Computed values

| Formula | Theory | Energy from the start [eV] |
|---|---|---|
| Si: silicon with 3 H added and 1 Si removed, in charge state +1, structure cb5344 | r²SCAN | -1.68 |